silanol-terminated alpha-cristobalite SiO2 (101) surface, 4.9 OH nm⁻², all single silanols, etch step (*O)3Si(OH) + HF(g) + NH3(g) → (*O)2SiF(OH) + *OH + NH3(g) (HF breaking the Si-O back bond, with NH3 as the proton's relay), lateral cell area of 1.63 nm²
functional: ωB97M-V//r2SCAN+rVV10 with a CCSD(T) cluster correction
remark: not checked against measurements; a better way to the gas may need less; the product is barely a minimum
desorption energy of the volatile product: 0.54 eV

formation of [Bi(C2H5O7P2)(OH)(H2O)4]⁻ from [Bi(C2H5O7P2)(H2O)4] and H2O in aqueous solution with release of H⁺, ligand, in any protonation state: 1-hydroxyethane-1,1-diphosphonate
functional: ωB97M-V/SMD//B3LYP-D4 with no outer waters and a literature proton hydration energy
remark: this method missed its lab check; the method's mean absolute error on like measurements is 4.1 log units
dissociation constant (pKa, 25 °C): 3.9
standard reaction free energy ΔG° at 25 °C: 22.1 kJ mol⁻¹

hydrogen interstitial defect in a-In-W-O, In/W = 5/1, 165-atom model no. 4
functional: HSE06 (relaxed in HSE06)
remark: a learned potential made the glass; not checked against measurements; the RPA puts such levels lower in energy
charge transition level ε(+1/-1) below the CBM using the lowest-energy site of each charge state (-1 state restricted to the hydride): -0.71 eV
energy separation EC − ET for the +1/-1 transition between the lowest-energy sites of the two charge states: -0.17 eV

a-In-Zn-O (cation ratio In:Zn = 1:3), Zn atom (bonded to 4 O; 2.32 Å from the defect) at interstitial H (charge +1; as a hydroxyl; nearest metals Zn at 2.3 Å, Zn at 2.4 Å, In at 2.6 Å, In at 2.8 Å and In at 2.9 Å)
functional: r2SCAN
remark: such values missed their lab check; a learned potential made the glass
C_Q (e²qQ/h) of ⁶⁷Zn: 17.3 MHz
EFG asymmetry parameter η: 0.29

the reaction RhH(PF3)4* → Rh(PF3)4* + H* on Rh(111) precovered with 5.7 NH per nm², 1.57 nm² cell
functional: harmonic transition-state theory on optB88-vdW//rev-vdW-DF2
remark: the same calculation in rev-vdW-DF2 missed its lab check on clean surfaces' barriers; an adsorbed state may be short-lived; may be too fast, as any rise to the separated fragments isn't counted
log10 of the forward rate constant in s⁻¹ at 200 °C: 12.2
log10 of the forward rate constant in s⁻¹ at 300 °C: 12.4
log10 of the forward rate constant in s⁻¹ at 400 °C: 12.5

β-Si3N4(0001) substrate with reactive-site densities of 6.0 NH2/nm² and 6.0 NH/nm², reaction N-SiH2(NHtBu)* + NH2 → N-SiH2(NH2)* + NHtBu (ligand's substitution by a radical; following N-H* + SiH2(NHtBu)2 → N-SiH2(NHtBu)* + tBuNH2; the grafted Si is bonded to one NH of the surface), 1.50 nm² slab cell
functional: HSE06-D3(BJ)//r2SCAN+rVV10
remark: not checked against measurements
ΔE_rxn from the separated reactants to the separated products: -0.23 eV
reaction energy from separated reactants to adsorbed products, before desorption: -0.62 eV
desorption energy of the gas-phase product: 0.38 eV

a single Fe adatom on bare InAs(110)
functional: HSE06+D3(BJ)//r2SCAN+rVV10
remark: the same calculation in r2SCAN+rVV10 missed its lab check on metal adatoms; the adatom is metastable, as it's lower once it enters or rearranges the surface; it lies within the top layers, so is no ordinary adatom; D3's coefficients switch near this geometry; functionals disagree on its spin
E_ads (vs. isolated atom, negative = bound): -2.039 eV

crystalline Ni in Fm-3m, etch reaction Ni(s) + 2 HCl(g) + 2 pyridine(g) → NiCl2(py)2(g) + H2(g) (py = pyridine)
functional: r2SCAN+rVV10
remark: a structure isn't fully relaxed; another spin state is close in energy
energy change of the overall reaction per etched atom: -1.64 eV

V_Ga near the interface of SiO2 on the polar faces of Al0.25Ga0.75N, 5.8 Å into the Al0.25Ga0.75N from interface 1, the metal face, (0001), of Al0.25Ga0.75N against SiO2, at a site bonded to 4 N, Fermi level at the VBM of Al0.25Ga0.75N, against α-Ga
functional: r2SCAN
remark: one site in one model; the defect moves or rebonds away from this site; not converged with the cell's size; an unsure charge correction; not checked against measurements
E_f (q = +4): 6.56 eV

H-terminated diamond(100)-(2×1), one H per dimer atom, etch step (*C)2(*CH)CH + H2O(g) → (*C)2CH(OH) + *CH2 (H2O breaking the C-C dimer bond), periodic slab with a lateral area of 1.01 nm²
functional: r2SCAN+rVV10
remark: this method missed its lab check on barriers; the saddle may be that of another motion
ΔE‡ relative to the adsorbed reactants: 3.48 eV
transition-state energy relative to the separated reactants: 3.32 eV
reverse activation barrier: 1.72 eV
overall activation energy (maximum energy increase from any state to any subsequent state): 3.48 eV

a-Ga-Zn-O (cation ratio Ga:Zn = 1:2), Zn atom (bonded to 4 O; to 5 O without the defect; 3.79 Å from the defect) at interstitial H (charge -1; as a hydroxyl; nearest metals Zn at 2.4 Å, Zn at 2.4 Å, Ga at 2.5 Å, Zn at 2.9 Å and Zn at 3.1 Å)
functional: r2SCAN
remark: such values missed their lab check; a learned potential made the glass; metals trap two of the electrons, and in HSE06 such forms are almost never as stable as charge +1; includes a lasting rearrangement of the glass
C_Q (e²qQ/h) of ⁶⁷Zn: -15.8 MHz
EFG asymmetry parameter η: 0.21

amorphous InGaZnO4 with 6.9 OH per nm², band of the bend of OH bonded to Ga (the lower in wavenumber of 2 such; one mode per cell) at the reacting site before the step O-H* + O-ZnEt* → (O)2Zn* + C2H6 (earlier: ZnEt2 binds at O-H and loses Et as C2H6), 1.2 nm² cell
functional: PBEsol
remark: not checked against measurements; one small patch, and a learned potential made the glass
IR intensity per cell with the field normal to the surface: 17 km/mol

hydroxylated anatase TiO2(001) at a terminal OH coverage of 4.7 nm⁻², O atom (bonded to P, and to Ti of the surface) of intact adsorbed BuPO3H2, 0.78 nm⁻² coverage
functional: HSE06 ΔSCF on r2SCAN+rVV10 geometries
remark: not checked against measurements; the real surface's full reconstruction is left out
core-level O 1s binding-energy shift (relative to O bonded to P in gaseous BuPO3H2): 0.36 eV

diffusion of the N self-interstitial along the (0001) twin boundary in WC-type TaN
functional: RPBE
remark: not checked against measurements
segregation energy relative to the same defect in bulk TaN (negative = favourable): 0.13 eV

m-HfO2, Fe interstitial, total magnetic moment 2 μB for q = 0 and 1 μB for q = -1
functional: r2SCAN + one-dimensional multiphonon theory with HSE06 coupling
remark: such values missed their lab check badly, and real capture can be far faster
direct multiphonon electron capture cross-section at 300 K, charge state 0: 9.6e-17 cm²

monoclinic ZrO2 in #14, F-Ti pair (F_O–Ti_Zr), charge 0, spin 1/2, on the O site with 3 Zr at a mean 2.09 Å, about C1 symmetry, nucleus: Zr with 7 O at 2.06 to 2.29 Å, 3.38 Å from the atom with the most spin
functional: r2SCAN on HSE06 geometries
remark: hardly checked against measurements for such a metal; the isotropic part lacks core polarization; in a test radical the isotropic part was over 25% off the all-electron value
⁹¹Zr anisotropic hyperfine coupling constant b (A∥ = a + 2b): -0.27 MHz

zinc-blende GaAs in F-43m, Sb on Ga's site, net spin 0 μB at charge +2 and 1 μB at charge +1
functional: r2SCAN + one-dimensional multiphonon theory with HSE06 coupling
remark: from an extrapolated curve; other routes probably dominate; such values missed their lab check badly, and real capture can be far faster
direct multiphonon electron capture cross-section at 300 K, charge state +2: 3.7e-15 cm²

amorphous Ga-Zn oxide (Ga:Zn = 1:5), Zn atom (bonded to 4 O; 2.90 Å from the defect) at interstitial H (charge +1; as a hydroxyl; nearest metals Zn at 2.4 Å, Zn at 2.4 Å, Zn at 2.5 Å, Zn at 2.6 Å and Zn at 2.8 Å)
functional: HSE06 on r2SCAN geometries
remark: such values missed their lab check; a learned potential made the glass; includes a lasting rearrangement of the glass
C_Q (e²qQ/h) of ⁶⁷Zn: 16.8 MHz

reaction Ru(chd)(CO)3* → Ru(cyclo[CH2CHCHCHCHCH])(CO)3* + H* on Ru(10-15) precovered with 1.2 chd per nm², 1.69 nm² cell, chd: 1,3-cyclohexadiene
functional: harmonic transition-state theory on RPBE//rev-vdW-DF2
remark: an adsorbed state may be short-lived; no saddle, as the path falls straight to the products; may be too fast, as any rise to the separated fragments isn't counted
log10 of the forward rate constant in s⁻¹ at 200 °C: 9.2
log10 of the forward rate constant in s⁻¹ at 300 °C: 9.9
log10 of the forward rate constant in s⁻¹ at 400 °C: 10.3

rutile TiO2 supercell of 12 formula units containing 1 titanium vacancy and 4 V substituting for Ti, minimum-energy configuration among those examined, symmetry P1, at zero applied stress
functional: r2SCAN+rVV10
remark: not checked against measurements; another form of the cell is lower in this method
ECoN(V): 4.1
largest V displacement magnitude u_max from ideal positions: 0.31 Å
largest O displacement magnitude u_max from ideal positions: 0.26 Å

bare NiSi(010), in the setting Pnma, whose b is the shortest axis, Ta atom (in C8H24N4Ta; bonded to 4 N, and to 2 Ni of the surface) of reacted Ta(NMe2)5 (split into C8H24N4Ta (on Ni and Si) and C2H6N (on Ni and Si)), coverage 0.44 per nm²
functional: r2SCAN+rVV10
remark: the thin slab distorts; the surface is metastable, as it has a lower form; other products may be lower
minimum Ta–N bond length: 1.96 Å
longest Ta-N bond distance: 2.18 Å
smallest r(Ta–Ni) to a substrate atom: 2.66 Å
distance from Ta to the farthest surface Ni atom bonded to it: 2.80 Å
height along the surface normal, measured from the adsorbate-free slab's topmost heavy atom: 2.5 Å

CoCl2(10-14) with one added CoCl2 unit, reaction CoI* + Cl* + HI(g) → CoI2* + HCl(g) at the added Co atom (originally bonded to 4 Cl), 1.49 nm² cell
functional: RPBE//r2SCAN+rVV10
remark: not checked against measurements; its electronic state is in doubt
ΔE_uptake of the ligand: -0.17 eV

gas-phase dissociative electron attachment e⁻ + Pt(OH)(hfac) → Pt(OH) + hfac⁻, hfac: hexafluoroacetylacetonato
functional: B2GP-PLYP-D3(BJ)//ωB97X-D3(BJ)
remark: not checked against measurements
thermochemical onset at 0 K: -0.42 eV

second transition state in the aqueous cleavage of the Hf-O bond of Hf(OH)3-OTi(OH)3 (a cluster model of doped or mixed HfO2) by HCl, 3 further explicit waters, etchant at 1 mol/L, its parts already together, a path on which the metal first binds the new group; at this point: 2 H transfers
functional: B3LYP-D4/C-PCM
length of the Hf–O bond to the leaving group: 2.308 Å
absolute value of the imaginary frequency: 415 cm⁻¹